Computed values

HF2⁻-induced splitting of Ge(SiH3)F2-SiH3 (SiGe model cluster) at its Ge–Si bond under aqueous conditions, 1 M etchant, 3 more waters treated explicitly, associative channel, distinct from the lowest-lying path found
functional: PBE0-D3(BJ)/SMD//B3LYP-D4
remark: this method missed its lab check; ωB97M-V's barriers for Ge and SiGe are far above those from measured etch rates
overall free-energy barrier ΔG‡ (25 °C, largest climb from the reactants or any earlier minimum): 147.7 kJ/mol

Y–O bond cleavage in Y(OH)2(H2O)-OY(OH)2(H2O) (a cluster model of Y2O3) by HF in aqueous solution, 3 additional explicit waters, etchant concentration 1 mol/L, via initial coordination of the entering group to the metal
functional: ωB97M-V/C-PCM//B3LYP-D4
remark: this method missed its lab check; the metal has fewer neighbors than in many solids, so may react far more easily than its film; the metal may hold too few waters; ωB97M-V's barriers on metals are below measured ones; forms with a further bridge, which can be much lower, were left out
overall free-energy barrier ΔG‡ (25 °C, largest climb from the reactants or any earlier minimum): 66.7 kJ/mol
common logarithm of the transition-state theory (TST) rate per bond per second in 1 molar etchant at 25 °C: 1.1

Si(SiH3)(SnH3)(OH)-SiH3/F⁻ etch reaction (SiGeSn cluster model, Si-Si bond breaking, aqueous), 3 extra explicit H2O, [etchant] = 1 M, associative pathway
functional: PBE0-D3(BJ)/SMD//B3LYP-D4
remark: this method missed its lab check
overall free-energy barrier ΔG‡ (25 °C, largest climb from the reactants or any earlier minimum): 77.9 kJ/mol
common logarithm of the transition-state theory (TST) rate per bond per second in 1 molar etchant at 25 °C: -0.9

aqueous oxidation of the Si-H bond of Si(OH)-H on an edge of a ten-atom cage cut from silicon and capped with H, as on a (100) face (a cluster model of silicon) by peracetic acid, stepwise oxidation mechanism, 3 additional explicit waters, etchant concentration 1 mol/L
functional: ωB97M-V/C-PCM//B3LYP-D4
remark: this method missed its lab check
overall free-energy barrier ΔG‡ (25 °C, largest climb from the reactants or any earlier minimum): 109.6 kJ/mol
common logarithm of the transition-state theory (TST) rate per bond per second in 1 molar etchant at 25 °C: -6.4

the aqueous cleavage of the Si-O bond of Si(OSiH3)2F-OSiH3 (a cluster model of SiO2) by two HF, 3 further explicit waters, etchant at 1 mol/L, its parts already together, an alternative to the lowest path found, associative path
functional: LC-ωPBE-D3(BJ)/SMD//B3LYP-D4
remark: this method missed its lab check
overall free-energy barrier ΔG‡ (25 °C, largest climb from the reactants or any earlier minimum): 63.5 kJ/mol

Si-N bond breaking by acid hydrolysis (H3O⁺ in water, Si3N4 cluster model Si(NH2)2(OH)-NH2), 3 extra explicit H2O, [etchant] = 1 M, associative pathway
functional: DLPNO-CCSD(T)/CBS//B3LYP-D4 plus ωB97M-V/SMD solvation
remark: this method missed its lab check; ωB97M-V's Si-N barriers are far below those from measured etch rates
overall free-energy barrier ΔG‡ (25 °C, largest climb from the reactants or any earlier minimum): 37.4 kJ/mol
common logarithm of the transition-state theory (TST) rate per bond per second in 1 molar etchant at 25 °C: 6.2

aqueous Si–O scission in a Si(OH)2F-OSi(OH)3 cluster used to model SiO2 (H2O as the attacking species, F⁻ as the assisting anion), 3 extra explicit H2O, [etchant] = 1 M, associative pathway
functional: ωB97M-V/C-PCM//B3LYP-D4
remark: this method missed its lab check
overall free-energy barrier ΔG‡ (25 °C, largest climb from the reactants or any earlier minimum): 52.8 kJ/mol
common logarithm of the transition-state theory (TST) rate per bond per second in 1 molar etchant at 25 °C: 3.5

aqueous cleavage of the Si-Si bond of Si(BH3⁻)(SiH3)(OH)-SiH3 (a cluster model of silicon with boron) by water, pure water, 3 explicit water molecules added, direct adduct-free alternative to the lowest pathway identified
functional: LC-ωPBE-D3(BJ)/SMD//B3LYP-D4
remark: this method missed its lab check
overall free-energy barrier ΔG‡ (25 °C, largest climb from the reactants or any earlier minimum): 133.4 kJ/mol

aqueous-phase Si–N bond cleavage by H2O, aided by F⁻, in the SiN_x model cluster Si(OH)3-NH2, 1 M etchant, 3 more waters treated explicitly, associative channel, distinct from the lowest-lying path found
functional: ωB97M-V/SMD//B3LYP-D4
remark: this method missed its lab check; ωB97M-V's Si-N barriers are far below those from measured etch rates
overall free-energy barrier ΔG‡ (25 °C, largest climb from the reactants or any earlier minimum): 59.8 kJ/mol

the aqueous oxidation of the Si-Ge bond of SiH2(OH)-Ge(SiH3)3 (a cluster model of SiGe) by HO2⁻, 3 further explicit waters, etchant at 1 mol/L, multistep oxidation
functional: LC-ωPBE-D3(BJ)/SMD//B3LYP-D4
remark: this method missed its lab check; ωB97M-V's barriers for Ge and SiGe are far above those from measured etch rates
overall free-energy barrier ΔG‡ (25 °C, largest climb from the reactants or any earlier minimum): 45.2 kJ/mol
common logarithm of the transition-state theory (TST) rate per bond per second in 1 molar etchant at 25 °C: 4.9

aqueous cleavage of the B-N bond of B(OH)2-NHBH2 (a cluster model of boron nitride) by acid hydrolysis with H3O⁺, 1 M etchant, 3 more waters treated explicitly, associative channel, distinct from the lowest-lying path found
functional: ωB97M-V/C-PCM//B3LYP-D4
remark: this method missed its lab check; probably too high, as the hydronium must stay beside the bond
overall free-energy barrier ΔG‡ (25 °C, largest climb from the reactants or any earlier minimum): 119.2 kJ/mol

aqueous cleavage of the Si-O bond of Si(OSiH3)2(SiH3)-OSiH3 (a cluster model of silicon's native oxide) by acid hydrolysis with H3O⁺, 3 extra explicit H2O, [etchant] = 1 M, direct, adduct-free alternative to the lowest pathway found
functional: r2SCAN-D4/SMD//B3LYP-D4
remark: this method missed its lab check; probably too high, as the hydronium must stay beside the bond
overall free-energy barrier ΔG‡ (25 °C, largest climb from the reactants or any earlier minimum): 104.3 kJ/mol

aqueous cleavage of the Ge-O bond of Ge(OH)3-OSiH3 (a cluster model of SiGe's oxide) by NH2OH (by its O), 3 extra explicit H2O, [etchant] = 1 M, associative pathway
functional: r2SCAN-D4/SMD//B3LYP-D4
remark: this method missed its lab check
overall free-energy barrier ΔG‡ (25 °C, largest climb from the reactants or any earlier minimum): 48.5 kJ/mol
common logarithm of the transition-state theory (TST) rate per bond per second in 1 molar etchant at 25 °C: 4.3

the aqueous cleavage of the Si-Si bond of Si(SiH3)F2-SiH3 (a cluster model of silicon) by F⁻ with NH4⁺, 3 further explicit waters, etchant at 1 mol/L, its parts already together, an alternative to the lowest path found, associative path
functional: PBE0-D3(BJ)/SMD//B3LYP-D4
remark: this method missed its lab check; rough, as a constrained structure stands in for a saddle
overall free-energy barrier ΔG‡ (25 °C, largest climb from the reactants or any earlier minimum): 69.0 kJ/mol

aqueous cleavage of the Al-O bond of [Al(H2O)5-OH2]³⁺ by water, aqua ligand exchange, in pure water, 3 extra water molecules treated explicitly
functional: r2SCAN-D4/SMD//B3LYP-D4
remark: this method missed its lab check; continuum solvation is poor at so high a charge; ωB97M-V's barriers on metals are below measured ones
overall free-energy barrier ΔG‡ (25 °C, largest climb from the reactants or any earlier minimum): 57.0 kJ/mol
base-10 logarithm of the per-bond Eyring rate (s⁻¹) in neat water at 25 °C: 2.8

aqueous-phase Si–Cl bond cleavage by H2O in a SiH(SiH3)2–Cl cluster representing silicon after halogen etching, associative mechanism, in pure water, 3 extra water molecules treated explicitly
functional: DLPNO-CCSD(T)/CBS//B3LYP-D4 plus ωB97M-V/SMD solvation
remark: this method missed its lab check; rough, as its top isn't a saddle
overall free-energy barrier ΔG‡ (25 °C, largest climb from the reactants or any earlier minimum): 36.4 kJ/mol
base-10 logarithm of the per-bond Eyring rate (s⁻¹) in neat water at 25 °C: 6.4

water-induced Ge–H scission in Ge(OH)3-H under aqueous conditions, pure water, 3 explicit water molecules added, direct adduct-free alternative to the lowest pathway identified
functional: LC-ωPBE-D3(BJ)/SMD//B3LYP-D4
remark: this method missed its lab check; ωB97M-V's barriers for Ge and SiGe are far above those from measured etch rates
overall free-energy barrier ΔG‡ (25 °C, largest climb from the reactants or any earlier minimum): 148.9 kJ/mol

oxidation of the Si-Si bond in the silicon cluster model SiH2(OH)-SiH2F by H2O2 in aqueous solution, 3 addl. explicit H2O, 1 M etchant, alt. path (not lowest found), stepwise oxidation
functional: LC-ωPBE-D3(BJ)/SMD//B3LYP-D4
remark: this method missed its lab check
overall free-energy barrier ΔG‡ (25 °C, largest climb from the reactants or any earlier minimum): 113.1 kJ/mol

HF-assisted hydrolysis of the Ge–Ge bond in the germanium cluster model Ge(GeH3)(OH)2-GeH3 in aqueous solution, 3 extra explicit H2O, [etchant] = 1 M, direct, adduct-free alternative to the lowest pathway found
functional: r2SCAN-D4/SMD//B3LYP-D4
remark: this method missed its lab check; ωB97M-V's barriers for Ge and SiGe are far above those from measured etch rates
overall free-energy barrier ΔG‡ (25 °C, largest climb from the reactants or any earlier minimum): 136.1 kJ/mol

the aqueous cleavage of the Si-Si bond of SiH2(OH)-Si(SiH3)(GeH3)2 (a cluster model of SiGe) by water, 3 further explicit waters, in pure water, direct path with no adduct
functional: PBE0-D3(BJ)/SMD//B3LYP-D4
remark: this method missed its lab check
overall free-energy barrier ΔG‡ (25 °C, largest climb from the reactants or any earlier minimum): 76.6 kJ/mol
base-10 logarithm of the per-bond Eyring rate (s⁻¹) in neat water at 25 °C: -0.6

Ge(GeH3)(SiH3)(OH)-GeH3/F⁻ etch reaction (SiGe cluster model, Ge-Ge bond breaking, aqueous), direct reaction in 1 M etchant without forming an adduct, 3 extra explicit solvent waters
functional: r2SCAN-D4/SMD//B3LYP-D4
remark: this method missed its lab check; ωB97M-V's barriers for Ge and SiGe are far above those from measured etch rates
overall free-energy barrier ΔG‡ (25 °C, largest climb from the reactants or any earlier minimum): 120.0 kJ/mol
common logarithm of the transition-state theory (TST) rate per bond per second in 1 molar etchant at 25 °C: -8.2

aqueous cleavage of the B-O bond of B(OH)2-OPO(OH)2 (a cluster model of borophosphosilicate glass) by water (helped by H3PO4), 3 extra explicit H2O, [etchant] = 1 M, associative pathway
functional: ωB97M-V/SMD//B3LYP-D4
remark: this method missed its lab check
overall free-energy barrier ΔG‡ (25 °C, largest climb from the reactants or any earlier minimum): 31.7 kJ/mol
common logarithm of the transition-state theory (TST) rate per bond per second in 1 molar etchant at 25 °C: 7.2
log_10 of the per-bond second-order Eyring rate constant (M⁻¹ s⁻¹) at 25 °C in the dilute limit: 9.0

the aqueous cleavage of the Si-O bond of Si(OH)2(O⁻)-OSiH3 (a cluster model of SiO2 in an alkali) by HF, 3 further explicit waters, etchant at 1 mol/L, associative path
functional: DLPNO-CCSD(T)/CBS//B3LYP-D4 plus ωB97M-V/SMD solvation
remark: this method missed its lab check
overall free-energy barrier ΔG‡ (25 °C, largest climb from the reactants or any earlier minimum): 42.5 kJ/mol
common logarithm of the transition-state theory (TST) rate per bond per second in 1 molar etchant at 25 °C: 5.4

the aqueous oxidation of the Si-Si bond of SiH2-SiH2 in the ring SiH2(SiH2)3 (a cluster model of amorphous silicon) by H2O2, 3 further explicit waters, etchant at 1 mol/L, one-step oxidation
functional: r2SCAN-D4/SMD//B3LYP-D4
remark: this method missed its lab check
overall free-energy barrier ΔG‡ (25 °C, largest climb from the reactants or any earlier minimum): 66.6 kJ/mol
common logarithm of the transition-state theory (TST) rate per bond per second in 1 molar etchant at 25 °C: 1.1